reaction 1/2 [RuF5]2(g) + 5/4 SiH4(g) → Ru(s) + 5/4 SiF4(g) + 5/2 H2(g) by r2SCAN+rVV10//rev-vdW-DF2 (remark: this method missed its lab check, putting depositions too far uphill) => ΔEel for the reaction -9.88 eV, reaction free energy at 200 °C with each gas at 1 bar -11.00 eV, reaction free energy at 300 °C with each gas at 1 bar -11.21 eV, reaction free energy at 400 °C with each gas at 1 bar -11.43 eV
Y3Ni6Ga2 (Im-3m), r2SCAN structure by r2SCAN + spin-orbit coupling => ballistic conductance per unit area across the (001) plane 0.286 ×10¹⁵ S/m², ballistic conductance per unit area across the (110) plane 0.291 ×10¹⁵ S/m², ballistic conductance per unit area across the (111) plane 0.294 ×10¹⁵ S/m²
threefold-coordinated As with a dangling bond (bonded to one Al, one Ga and one In) near the interface of Al2O3 on As-terminated (001) In0.5Ga0.5As, 1.1 Å into the In0.5Ga0.5As from interface 1, the upper As-terminated (001) face of In0.5Ga0.5As against Al2O3, total charge 0, reaction: among the atoms of As• + H2O, a step that breaks O-H and forms As-H by RPBE (remark: one path at one site in one model; may include a change elsewhere in the stack; not checked against measurements) => IS energy referenced to the separated reactants, neutral dangling bond and gas-phase H2O 0.30 eV
H interstitial in amorphous In-Ga-Zn-O (In:Ga:Zn = 4:1:1), independent structural model 3 with 174 atoms by HSE06 + transition-state theory with r2SCAN prefactors (remark: a learned potential made the glass; the activation energy is too high, to judge by measurements) => Arrhenius activation energy of the defect diffusivity (q = +1, 100–400 °C) 1.35 eV, log10 of the diffusion pre-exponential factor D0 in cm²/s, charge state +1, 100 to 400 °C -1.1
SiMe3Cl adsorbed on α-cristobalite SiO2(101) with 4.9 single silanols per nm², coverage 0.61 per nm², intact by HSE06-D3//r2SCAN+rVV10 (remark: the same calculation in r2SCAN+rVV10 missed its lab check) => energy of adsorption, negative when adsorption is favorable -0.66 eV
amorphous phase of HfO2, reaction Hf-O + H2O → Hf-OH + H-O of one molecule with one Hf-O bond, single representative site, r(Hf–O) = 2.21 Å, 6 O on the attacked Hf, 4 Hf on the leaving O, angles to the bond 92°/97°/121° by r2SCAN+rVV10 (remark: a learned potential made the glass; other bonds change too) => zero-point correction ΔE_ZPE for the intact molecule adjacent to the bond before reaction (vs. isolated molecule and pristine glass) 0.13 eV, zero-point energy correction to the reaction energy (relative to the free gas and the empty glass) 0.13 eV
amorphous InGaZnO4, O atom (bonded to 1 In, 2 Ga and 1 Zn; to 2 Ga and 1 Zn without the defect; 3.69 Å from the defect) at interstitial H (charge -1; as H on metal; nearest metals In at 1.7 Å, Ga at 1.9 Å, Ga at 2.9 Å, In at 3.4 Å and In at 3.5 Å) by LAK on r2SCAN geometries (remark: such values missed their lab check; a learned potential made the glass; usually not the lowest form at this charge) => ¹⁷O quadrupole coupling constant (C_Q) 1.33 MHz
K-In compound KIn4 (I4/mmm, #139), DFT-r2SCAN optimised crystal structure by r²SCAN => average Fermi velocity 10.3 ×10⁵ m/s
Si (Fd-3m, #227), positive (interstitial-type) Frank partial with an K interstitial, Burgers vector 1/3⟨111⟩, line along ⟨110⟩, fault plane (111), core structure: 5/7 ring, with every atom fourfold, one defect per 15.4 Å of line by HSE06 on r2SCAN geometries (remark: not checked against measurements) => thermodynamically stable defect charge state at the core, midgap Fermi level 0.00 e, ground-state charge of the defect in bulk material away from the dislocation, EF at the middle of the band gap 1 e, (+1/0) transition level above the bulk valence band maximum for the defect at the dislocation core 0.42 eV, (+1/-1) transition level above the bulk valence band maximum for the defect in bulk material 0.87 eV
an isolated pair of neutral K and Zn atoms, lowest electronic state found, relative to the separate atoms by scalar-relativistic PBE0 (remark: not checked against measurements) => interatomic potential at 1.1 Å 57.66 eV, interatomic potential at 1.2 Å 39.11 eV, interatomic potential at 1.3 Å 26.90 eV, interatomic potential at 1.4 Å 18.87 eV, interatomic potential at 1.5 Å 13.56 eV, interatomic potential at 1.6 Å 9.998 eV
Ti substituting for Si at the metastable form of the coincidence interface of C54 TiSi2(001) with N-terminated wurtzite AlN(000-1), 0.79 nm² per antisite atom, 4:9 coincidence of surface unit cells, 0.1° in-plane rotation, strain in AlN of 2.5% and 1.9%, a-axis shortest and c-axis longest by PBEsol (remark: the same calculation in r2SCAN missed its lab check; an idealized interface, with no sites tried inside the AlN; the clean interface may be only metastable; the fracture surfaces are metastable; the conductor would break within itself first; includes a transfer of charge that parted faces wouldn't have) => Rice–Wang ΔW_sep per antisite atom (AlN fracture surface, < 0 embrittling) -4.18 eV
H2PO4⁻ attack on a SiF3-OSiH3 cluster representing SiO2 with Si–O bond rupture in aqueous medium, associative pathway, 3 additional explicit waters, etchant concentration 1 mol/L by PBE0-D3(BJ)/SMD//B3LYP-D4 (remark: this method missed its lab check; in ωB97M-V/SMD it lies below a neighboring minimum, so is no barrier from that side) => fourth transition-state free energy with respect to infinitely separated reactants (hydrogen transfer, 25 °C) 2.4 kJ/mol